Computed values

Sc-Li-Al-Sn compound ScLiAlSn (Pmmm) / HSE12s / bulk modulus: 66 GPa
Sn2Cd3SeTe4 (Cm) / PET-MAD-S 1.6 (machine-learned potential) / bulk modulus: 26 GPa
O₆P₂Ra (P-31m), lattice fixed to that of RaAs₂O₆ / DFT (PBEsol) / bulk modulus: 68 GPa
Sr-In-Bi compound Sr₂InBi₅ (Cmmm) / PET-MAD-S 1.6 (machine-learned potential) / bulk modulus: 42 GPa
Na2LiMnH6 (P-3m1) / PET-OMat-S (machine-learned potential) / bulk modulus: 21 GPa
Cs₂InH₅ (cesium indium hydride) (P4/mmm) / PET-OMAD-S (machine-learned potential) / bulk modulus: 15 GPa
Ti5NbCo6 (Immm) / DFT (PBEsol) / bulk modulus: 200 GPa
Sc4Pt3In (R-3m) / DFT (r2SCAN) / bulk modulus: 125 GPa
Gd-Rh-Ga compound GdRhGa (P-62m) / MACE-MPA-0 (machine-learned potential) / bulk modulus: 91 GPa
Ga₂PtNiN (gallium platinum nickel nitride) (P4/mmm), at 10 gigapascals / DFT (r2SCAN) / bulk modulus: 216 GPa
CaRuCuSi₂ (calcium ruthenium copper silicide) (I-4m2) / DFT (PBEsol) / bulk modulus: 119 GPa
MgHg6Se5Te2 (R3m) / PET-OMat-S (machine-learned potential) / bulk modulus: 38 GPa